Computed values

Calculations on monoclinic V4AsCl5 (space group No. 12) with DFT (r2SCAN) yield a net magnetization of 0.0 μB/atom. Calculations on tetragonal Cr2MgK4F11 (space group No. 123) with r2SCAN+U yield a current spin polarization along the optimal direction of 0.0 %, a largest altermagnetic band splitting of 0.00 eV, an average AM spin splitting of 0.000 eV and an energy by which the lowest altermagnetic ordering is favored over its best non-AM competitor of 0.0 meV per magnetic atom.